DFT results

Nb_4 on bare Ge(100)-p(2×2) featuring buckled surface dimers, no passivation, most favorable adsorption geometry found, cluster unreacted with the surface by rev-vdW-DF2 (remark: the same calculation in r2SCAN+rVV10 missed its lab check; an atom lies within the surface; rests on an intact structure that is metastable against reacting with the surface; the flat form isn't level) => E_2 + E_2 − E$_N$ (adsorbed clusters, N the total number of atoms) 2.27 eV